First-principles data

With r2SCAN+rVV10, we obtain for Ni/W(110) (single adatom, 1.5% biaxial compression) an adatom–W bond length (shortest) at the most stable site of 2.39 Å, a height h at the preferred adsorption site, above the top atom of the clean surface of 1.79 Å, a Bader charge at the most stable site of -0.36 e and a size of the adatom's Hirshfeld spin moment at its lowest-energy binding site of 0.00 μ_B.